DFT results

Within r²SCAN, C (Fd-3m) (pure shear stress on the (111) plane in the [11-2] direction) (remark: not checked against measurements) is found to have an engineering shear strain at the peak stress of 31.5 %.